* ScHfSn (P4/nmm): LDA (remark: doubtful: it includes the strain energy of another functional's geometry) energy of formation -0.55 eV per atom